{"compound": "Li2MgZnSb2", "space_group": "P-4m2", "method": "mBJ", "harmonic average of the effective mass of holes over crystal directions [m₀]": 0.248}
{"compound": "NaNbOCl4", "space_group": "C2", "method": "rVV10", "remark": "doubtful", "harmonic average of the effective mass of holes over crystal directions [m₀]": 2.847}
{"compound": "MgGa2SnN4", "space_group": "Pmm2", "method": "DFT (r2SCAN)", "remark": "doubtful", "harmonic average of the effective mass of holes over crystal directions [m₀]": 1.230}
{"compound": "CsInTe2", "space_group": "I-4m2", "method": "DFT-PBEsol", "harmonic average of the effective mass of holes over crystal directions [m₀]": 0.734, "shear modulus (VRH average) [GPa]": 12.44, "isotropic Young's modulus in the Voigt–Reuss–Hill (VRH) scheme [GPa]": 31.61, "C11 [GPa]": 49.20, "C12 [GPa]": 7.76}